LiNdSb2 [P4/nmm], (111) surface / DFT-r2SCAN / E_surf: 0.81 J/m^2
(151)-oriented Tm5Sb2 surface [#63] / r2SCAN+rVV10 / E_surf: 1.15 J/m^2
Sr2SiS4 [P21/m], (11-2) surface / r2SCAN+rVV10 / E_surf: 0.57 J/m^2
(210)-oriented CsCl-type ScIr surface / DFT-r2SCAN / E_surf: 2.36 J/m^2
Th2In [I4/mcm], (110) surface / DFT-r2SCAN / E_surf: 1.28 J/m^2
In3AsSe3 [Cm], (001) surface / r2SCAN+rVV10 (remark: perhaps lowered by a distortion) / E_surf: 0.57 J/m^2
Pr2N [P-3m1], (01-12) surface / DFT-r2SCAN / E_surf: 0.84 J/m^2
(101)-oriented L10 NiZn surface, spin-unpolarized / DFT-r2SCAN / E_surf: 1.67 J/m^2
(011)-oriented Y4Ga2O9 surface [#14] / DFT-r2SCAN / E_surf: 1.28 J/m^2
Ca4Zr3O10 [Pbca], (100) surface / DFT-r2SCAN / E_surf: 1.22 J/m^2
BaSnI4 [P2/c], (010) surface / DFT-r2SCAN / E_surf: 0.10 J/m^2
Ca2Ta2O7 [C2/m], (021) surface / DFT-r2SCAN / E_surf: 0.87 J/m^2
(11-20)-oriented ScInS3 surface [#161] / r2SCAN+rVV10 / E_surf: 0.81 J/m^2
(10-11)-oriented ternary skutterudite Ge3Ir2S3 surface [#148] / r2SCAN+rVV10 / E_surf: 1.34 J/m^2
Mn3Pd7 [C2/m], (110) surface / r2SCAN+rVV10 / E_surf: 2.09 J/m^2
(40-1)-oriented Sc5CCl8 surface [#12] / DFT-r2SCAN / E_surf: 0.22 J/m^2
BaSrMo2O6 [P4/mmm], (101) surface / DFT-r2SCAN / E_surf: 1.56 J/m^2
(010)-oriented Er2NiIn2Sn4 surface [#65], spin-unpolarized / r2SCAN+rVV10 / E_surf: 0.99 J/m^2
(107)-oriented ordered Ta0.6Nb0.4 surface [#139] / DFT-r2SCAN / E_surf: 2.51 J/m^2
(111)-oriented SrGeOSe2 surface [#19] / r2SCAN+rVV10 / E_surf: 0.62 J/m^2
(102)-oriented Fe5Co surface [#123] / DFT-r2SCAN / E_surf: 2.68 J/m^2
(010)-oriented Cu2Te3 surface [#51] / DFT-r2SCAN / E_surf: 0.21 J/m^2
(11-23)-oriented Ti6O surface [#163] / DFT-r2SCAN / E_surf: 2.23 J/m^2
Bi4Te5S [Cm], (100) surface / r2SCAN+rVV10 / E_surf: 0.15 J/m^2
(012)-oriented CaCu10Zn2 surface [#69] / DFT-r2SCAN / E_surf: 1.40 J/m^2
(12-32)-oriented Th3UN6 surface [#148] / DFT-r2SCAN / E_surf: 1.33 J/m^2
(10-11)-oriented CaIn2P2 surface [#194] / DFT-r2SCAN (remark: may be polar) / E_surf: 0.85 J/m^2
(001)-oriented BiGaTe surface [#62] / r2SCAN+rVV10 / E_surf: 0.42 J/m^2
Co13Ir2 [P-1], (11-2) surface / DFT-r2SCAN / E_surf: 2.28 J/m^2
(001)-oriented VB3 surface [#12] / DFT-r2SCAN / E_surf: 2.87 J/m^2
(01-15)-oriented Sc2Cu17 surface [#166] / DFT-r2SCAN / E_surf: 1.64 J/m^2
Gd3YO6 [R-3], (21-31) surface / DFT-r2SCAN / E_surf: 1.23 J/m^2